Compound & Space group & Case & Method & Remark & Computed electronic band gap [eV] \\
\hline
monoclinic ordered Cs1.5Rb0.5AuP & Pm, #6 & - & r2SCANh & - & 1.44 \\
(0 1 0) monoclinic BrCuI2 surface & P21/m, #11 & 11.9 Å film & PBEsol & doubtful: a missing or small moment may come from starting with too little spin, or none & 0.00 \\
trigonal Au3Rh2Zn4 & P-3m1, #164 & - & r2SCAN & - & 0.00 \\
HgZn2S3 & Imm2 & (100) surface, 5.8 Å film & N12-SX & - & 2.86 \\